Calculated properties

trigonal magnesium zinc oxide (MgZn$_2$O$_3$) (P3m1, no. 156) by MACE-MPA-0 (machine-learned potential) => energy of formation -1.96 eV/atom
monoclinic GeIn$_2$O$_7$Si (Cm, no. 8) by revPBE (remark: doubtful: it includes the strain energy of another functional's geometry) => energy of formation -1.74 eV/atom
hexagonal Br$_2$ClTl$_3$ (P-6m2, no. 187) by PET-MAD-S 1.6 (machine-learned potential) => energy of formation -1.11 eV/atom
Sr3NbTi2O9 (P4/mmm) by LAK (remark: doubtful: it includes the strain energy of another functional's geometry) => energy of formation -3.41 eV/atom
rhombohedral Ag$_3$PSe$_3$ (R3c, no. 161) by PBE => energy of formation -0.06 eV/atom
CsBa2PI2 (P-6m2) by PBEsol+D3(BJ) => energy of formation -1.61 eV/atom
Ge7Si3 (R3m) by PBE => energy of formation 0.02 eV/atom
monoclinic Ge$_3$Si$_3$TaW$_2$ (Cm, no. 8) by PBEsol => energy of formation -0.28 eV/atom
Mg2Cd (Fm-3m) by PBEsol => energy of formation 0.04 eV/atom
monoclinic BaCdOSe (Pm, no. 6) by r²SCAN (remark: doubtful: it includes the strain energy of another functional's geometry) => energy of formation -1.73 eV/atom
monoclinic silver vanadium oxide (Ag$_6$V$_2$O$_7$) (P2/c, no. 13) by PBE+U => energy of formation -1.19 eV/atom
InSb3Te6, sheet by PBEsol+D3(BJ) (remark: doubtful: it includes the strain energy of another functional's geometry) => energy of formation 0.01 eV/atom
rhombohedral tantalum molybdenum carbide (Ta$_4$MoC$_5$) (R-3m, no. 166) by revPBE (remark: doubtful: it includes the strain energy of another functional's geometry) => energy of formation -0.49 eV/atom
rhombohedral C$_2$HfP$_3$Zr$_4$ (R-3m, no. 166) by TPSS (remark: doubtful: it includes the strain energy of another functional's geometry) => energy of formation -1.22 eV/atom
tetragonal hafnium zirconium oxide (Hf$_3$ZrO$_8$) (I-42m, no. 121) by r²SCAN => energy of formation -3.75 eV/atom
HfTlAlP2 (P-4m2) by PBE => energy of formation -0.26 eV/atom
GeSc4Te7 (P-3m1) by r²SCAN (remark: doubtful: it includes the strain energy of another functional's geometry) => energy of formation -1.15 eV/atom
VGeO4 (Cmmm) by PBEsol (remark: doubtful: it includes the strain energy of another functional's geometry) => energy of formation -2.10 eV/atom
orthorhombic AsMg$_3$N (Pnma, no. 62) by PET-OMat-S (machine-learned potential) => energy of formation -0.75 eV/atom
orthorhombic indium gallium antimonide (InGa$_3$Sb$_4$) (Pmm2, no. 25) by PBE+D3 => energy of formation -0.15 eV/atom
tetragonal lanthanum titanium ruthenium oxide (La$_2$TiRuO$_6$) (P4/mmm, no. 123) by PW91 (remark: doubtful: it includes the strain energy of another functional's geometry) => energy of formation -2.86 eV/atom
monoclinic Ge$_3$Ni$_4$Si (Pm, no. 6) by MACE-MPA-0 (machine-learned potential) => energy of formation -0.35 eV/atom
cubic calcium selenate (F-43m, no. 216) by PBEsol => energy of formation -1.26 eV/atom; vs measured: CaSeO4 (phase not stated): formation enthalpy -265.25 kcal/mol, or -1.9171 eV/atom (298 K)
tetragonal Mn-Au-Al compound Mn$_2$AuAl (P4/mmm, no. 123) by LDA (remark: doubtful: it includes the strain energy of another functional's geometry) => energy of formation 0.13 eV/atom
ilmenite-type MnNiO$_3$ by PBE+U => energy of formation -1.63 eV/atom
cadmium thiogallate (CdGa$_2$S$_4$) by PBE => energy of formation -0.68 eV/atom
Sn2PbSeTe2 (P3m1) by PET-OMat-S (machine-learned potential) => energy of formation -0.38 eV/atom
H3AlO3 (P212121) by LDA (remark: doubtful: it includes the strain energy of another functional's geometry) => energy of formation -2.07 eV/atom; vs measured: H3AlO3 (phase not stated): formation enthalpy -1277 kJ/mol, or -1.891 eV/atom (298 K)
Ta2NbMo2C5 (I4/mmm) by r²SCAN (remark: doubtful: it includes the strain energy of another functional's geometry) => energy of formation -0.39 eV/atom
cubic Hg$_3$P$_4$Sb$_2$ (P-43m, no. 215) by PBEsol => energy of formation 0.34 eV/atom
tetragonal barium aluminum silicide (BaAl$_4$Si$_3$) (P4/mmm, no. 123) by PET-MAD-S 1.6 (machine-learned potential) => energy of formation -0.15 eV/atom
monoclinic palladium nickel silicide (PdNi$_3$Si$_4$) (Pm, no. 6) by WC (remark: doubtful: it includes the strain energy of another functional's geometry) => energy of formation -0.53 eV/atom